{"formula": "the second transition state in the aqueous cleavage of the W-O bond of WO2(OH)-OWO2OH (a cluster model of WO3) by H2O2 (keeping its O-O bond)", "case": "3 further explicit waters, etchant at 1 mol/L, a path on which the metal first binds the new group; at this point: H transfer", "xc": "ωB97M-V/SMD//B3LYP-D4", "Wiberg index of the scissile W–O bond to the leaving group": 0.62}